First-principles data

ruthenium dioxide/4H-SiC(0001) stack; r2SCAN; specific interface energy γi: -3.60 J/m^2
amorphous hafnium silicate with a crystalline hafnium nitride metal gate, with 2 interfacial O atoms per nm²; r2SCAN (remark: a learned potential made the glass); work function of the separated electrode: 4.663 eV; work of separation with slabs frozen at the interface geometry: 3.539 J/m^2
amorphous silica with a Be₃Zr metal gate; r2SCAN with HSE06 band edges (remark: a learned potential made the glass; doubtful); p-type barrier height: 5.399 eV
P4/nmm SnO(001) on R-3m La2GeI2(0001); r2SCAN+rVV10 with HSE06 band edges; ΔEv (SnO relative to La₂GeI₂): 0.44 eV; ΔEc (SnO relative to La₂GeI₂): 0.05 eV
osmium/boron phosphide (110) stack; r2SCAN with HSE06 band edges (remark: this method failed a lab check: a barrier's change between two contacts on one III–V crystal; this method failed a lab check: a barrier's change between two nitrides or other such compounds on Si or Ge); n-type barrier height: 1.18 eV; p-type barrier height: 0.77 eV
hexagonal lanthanum(0001)/hexagonal scandium oxysulfide (0001) interface; r2SCAN+rVV10 (remark: this method failed a lab check: work of separation); interfacial work of separation: 1.05 J/m^2
antifluorite dirhodium phosphide (111) contact on trigonal calcium magnesium nitride (0001); r2SCAN+rVV10 with HSE06 band edges (remark: this method failed a lab check: a barrier's change between two metals on one substrate); n-type barrier height: 2.71 eV; p-type barrier height: 0.60 eV
gallium nitride covered by amorphous Hf₀.₆La₀.₄O₁.₁N₀.₄₇; r2SCAN with hybrid band edges (remark: a learned potential made the glass); hole injection barrier: -0.404 eV
nickel monosilicide/silicon(001) stack, with Er segregated at the interface; r2SCAN with HSE06 band edges (remark: this method failed its lab check; 4f levels left out); n-type barrier height: 0.38 eV; p-type barrier height: 0.73 eV
samarium/4H-SiC(0001̄) stack; r2SCAN with HSE06 band edges (remark: this method failed its lab check; 4f levels left out); n-type barrier height: 1.88 eV; p-type barrier height: 1.25 eV
NiSi₀.₅Ge₀.₅(010)/Si₀.₅Ge₀.₅(001) interface with Zr substituted for Ni, 2D concentration of 1.62×10¹⁴ atoms per cm²; HSE06 (remark: another sort of site lies lower; a lone dopant may differ; an idealized interface; the same calculation in r2SCAN failed its lab check); interface segregation energy with respect to a bulk-like site in NiSi₀.₅Ge₀.₅: -1.41 eV; ΔSBH for electrons (doped − undoped): -0.19 eV
C_P at the TiN(001)/InP(001) interface, 2D concentration of 1.43×10¹⁴ atoms per cm²; HSE06 (remark: the Fermi level reaches a band edge; an idealized interface; the same calculation in r2SCAN failed its lab check on Si and Ge); electron barrier height: 1.01 eV; hole Schottky barrier height: 0.34 eV
cubic titanium carbide (100) contact on tetragonal platinum(II) sulfide (101); r2SCAN+rVV10 with HSE06 band edges (remark: this method failed a lab check: a barrier's change between two metals on one substrate); n-type barrier height: 0.67 eV; p-type barrier height: 0.90 eV
Td-WTe₂(001)/orthorhombic barium titanate (010) interface; r2SCAN+rVV10 (remark: this method failed a lab check: work of separation); interfacial work of separation: 0.32 J/m^2
titanium trialuminide/SiGe(110) stack; r2SCAN; specific interface energy γi: 0.97 J/m^2
chromium(110) coating on La-terminated X1 oxyorthosilicate-structured lanthanum oxyorthosilicate (010); r2SCAN+rVV10; film–substrate separation: 1.38 angstrom
orthorhombic lanthanum ferrite (100) deposited on tetragonal Ga₂AsP(112) [zincblende (110)]; r2SCAN+rVV10 with HSE06 band edges; ΔEv (LaFeO₃ relative to Ga₂AsP): -2.65 eV; ΔEc (LaFeO₃ relative to Ga₂AsP): -0.75 eV
bcc tungsten(100) contact on rhombohedral germanium telluride (112̄0); r2SCAN+rVV10 with HSE06 band edges (remark: this method failed a lab check: a barrier's change between two metals on one substrate); n-type barrier height: 0.57 eV
trigonal tantalum hemicarbide (011̄1) contact on antifluorite potassium telluride (111); r2SCAN+rVV10 with HSE06 band edges (remark: this method failed a lab check: a barrier's change between two metals on one substrate); n-type barrier height: 0.28 eV; p-type barrier height: 2.51 eV
trigonal zirconium ditelluride (0001)/tetragonal Ag₂BaGeS₄(100) interface; r2SCAN+rVV10 (remark: this method failed a lab check: work of separation); interfacial work of separation: 0.26 J/m^2
amorphous zirconia with a crystalline MoPt metal gate, with 2 interfacial O atoms per nm²; r2SCAN with HSE06 band edges (remark: a learned potential made the glass; doubtful); p-type barrier height: 3.202 eV
AlGaAs (50% Al)/AlAsP (31.25% P) interface on a (001) Al₀.₁₈₇₅Ga₀.₈₁₂₅As substrate; HSE06 with spin–orbit coupling; ΔEc (AlAs₀.₆₈₇₅P₀.₃₁₂₅ relative to Al₀.₅Ga₀.₅As): -0.426 eV; ΔEv (Al₀.₅Ga₀.₅As relative to AlAs₀.₆₈₇₅P₀.₃₁₂₅): 0.395 eV; calculated bandgap of Al₀.₅Ga₀.₅As: 1.955 eV; calculated bandgap of AlAs₀.₆₈₇₅P₀.₃₁₂₅: 1.925 eV
BiTeBr on PbI2; r2SCAN+rVV10; interface binding energy: 8.49 meV/Å^2; interfacial distance: 3.59 angstrom; interfacial dipole: 0.025 eV
Ge-for-Al or Ge-for-Ga substitution at the heterointerface of Al₀.₂₅Ga₀.₇₅N on (0001)-oriented GaN, 2D concentration of 2.85×10¹⁴ atoms per cm²; r2SCAN; energy at the Ga site in bulk GaN relative to the main interface site: -0.04 eV; energy to move the impurity from the main interface site to the Ga site in the fifth GaN atomic layer: -0.02 eV; relative energy (substituting for Ga in atomic layer 3 of GaN, vs. main interface site): 0.00 eV; ΔE vs. main interface site (Ga site, GaN atomic layer 1): 0.02 eV; energy difference ΔE (Al site in the 2nd Al₀.₂₅Ga₀.₇₅N atomic plane minus main interfacial site): 0.02 eV; energy at the Ga site in bulk Al₀.₂₅Ga₀.₇₅N relative to the main interface site: 0.15 eV